DFT results

Compound & Space group & Case & Functional & Remark & Result \\
\hline
Hf2NiAl3 & R-3m & neutral Hf vacancy, 24-atom cell & vdW-DF3-opt2 & - & average DOS within approximately ±0.4 eV of the Fermi level 0.714 states/eV per atom \\
ordered CdI1.5Br0.5 & Pm & - & HSEsol & - & calculated energy band gap 3.24 eV \\
In3PSb2 & Cm & (010) surface, 13.4 Å film & WC & doubtful: it includes the strain energy of another functional's geometry & surface formation energy 0.51 J m-2 \\
Hf2Ge & I4/mcm & (100) face, 9.8 Å film & r2SCAN & - & mean distance to the closest neighbouring atom 2.734 Å; extent of the slab's atomic coordinates along the surface normal 8.273 Å; shortest interatomic distance 2.647 Å \\
ordered ZnS0.8Te0.2 & I-4 & (100) face, 8.7 Å film & r2SCAN+D3(BJ) & - & surface formation energy 1.10 J m-2 \\
Sr2AsBr & I41/amd & - & HSE06 & - & bulk modulus K 29 GPa \\
ordered Hg0.5Zn0.5S & Pm & neutral sulfur-on-mercury antisite defect (S_Hg) (site 1 of 3), 24-atom cell, from the pure elements & r2SCAN & - & energy of formation 1.51 eV \\
In3Al3P5Sb & Pm & Fe substituting for Al (site 3 of 3), 1 in 6 & PBEsol & - & ΔE_sub 2.09 eV \\
TiRh3 & Pm-3m & Mg substituting for Rh, 1 in 24 & HISS & - & average DOS within approximately ±0.4 eV of the Fermi level 0.514 states/eV per atom \\
Heusler Co2MnGa & Fm-3m & neutral Co vacancy, 32-atom cell & PBEsol & - & average DOS within approximately ±0.4 eV of the Fermi level 0.828 states/eV per atom; spin polarization near the Fermi level 49.15 %; highest spin magnetic moment among all atomic sites 2.708 Bohr magnetons \\
CoAl6Si2 & P31m & neutral Al-on-Si antisite, 27-atom cell, from the pure elements & HSE06 & doubtful: it includes the strain energy of another functional's geometry & energy of formation 0.42 eV \\
TaSn2S3Se3 & P3m1 & selenium-site arsenic (As_Se) (site 1 of 3), 1 in 12 & PET-OMAD-S (machine-learned potential) & doubtful: it includes the strain energy of another functional's geometry & ΔE_sub 1.47 eV \\
GeAs2Te4 & R-3m & - & HSE06 & - & calculated widest band gap in the vicinity of the Fermi level 0.466 eV; calculated highest occupied to lowest unoccupied eigenvalue gap 0.466 eV \\
LiTaRuSi & F-43m & neutral silicon vacancy (V_Si), 32-atom cell, from the pure elements & MACE-MPA-0 (machine-learned potential) & - & energy of formation 3.58 eV \\
Ca3Co4Ga2 & C2/m & (010) face, 4.1 Å film & r2SCAN & - & net magnetic moment μ 0.65 μB per atom \\
CrB-type NbB & Cmcm & - & r2SCAN & - & average DOS within approximately ±0.4 eV of the Fermi level 0.233 states/eV per atom \\